Relaxed structures from a DFT study of the gas-phase abstraction MoH2(EtCp)2 + NH2 → MoH(EtCp)2 + NH3

They can include metastable forms and fragments. Learned potentials proposed many of the starting structures.

The reactants' complex (14 C, 22 H, 1 Mo and 1 N atoms, doublet), relaxed in ωB97X-D3(BJ):
38
pbc="F F F"
Mo -0.634 0.676 -0.552
C 2.379 0.261 2.148
H 2.176 -0.535 1.416
H 3.152 0.922 1.725
H 2.799 -0.202 3.054
C 1.102 1.026 2.479
H 1.334 1.835 3.194
H 0.378 0.369 2.984
C 0.429 1.67 1.294
C -0.933 2.081 1.245
H -1.661 1.902 2.035
C -1.175 2.781 0.023
H -2.104 3.269 -0.265
C 0.062 2.781 -0.698
H 0.241 3.265 -1.656
C 1.045 2.081 0.078
H 2.09 1.934 -0.186
C 1.345 -2.865 -0.768
H 1.55 -3.864 -0.356
H 1.63 -2.114 -0.016
H 1.995 -2.73 -1.647
C -0.128 -2.723 -1.137
H -0.762 -2.947 -0.265
H -0.387 -3.47 -1.909
C -0.515 -1.37 -1.677
C 0.342 -0.409 -2.291
H 1.417 -0.505 -2.42
C -0.482 0.666 -2.767
H -0.13 1.531 -3.326
C -1.845 0.383 -2.431
H -2.721 0.976 -2.685
C -1.846 -0.874 -1.758
H -2.726 -1.386 -1.372
H -2 0.217 0.296
H -0.043 -0.505 0.476
N -1.691 -1.177 2.941
H -1.529 -0.863 1.971
H -2.153 -2.088 2.824
